Computed values

| formula | symmetry | case | theory | workfunction [eV] |
|---|---|---|---|---|
| orthorhombic B4MoTh | Cmmm, No. 65 | (110) facet, 2 B termination above Th | DFT-r2SCAN | 3.79 |
| orthorhombic La3Os | Pnma, No. 62 | (010) facet, La termination above LaOs | DFT-r2SCAN | 2.60 |
| orthorhombic Ta3W | Cmmm, No. 65 | (110) facet, 2 Ta termination above TaW | DFT-r2SCAN | 3.87 |
| rhombohedral Ni3O8 | R-3, No. 148 | (10-11) facet, 2 O termination above 2 Ni | DFT-r2SCAN | 5.46 |
| monoclinic B4CoMn3 | Pm, No. 6 | (100) facet, a half-occupied layer of MnB termination above MnB and MnB | DFT-r2SCAN | 4.52 |
| monoclinic BaGa2Pt2 | P2_1/c, No. 14 | (100) facet, Ga termination above Pt and Ba | DFT-r2SCAN | 4.04 |
| monoclinic IrLiO6Sr3 | C2/c, No. 15 | (001) facet, O termination above LiSr | DFT-r2SCAN | 3.47 |
| KCu4As2 | R-3m | (10-11) surface, ending in Cu over Cu | DFT-r2SCAN | 3.87 |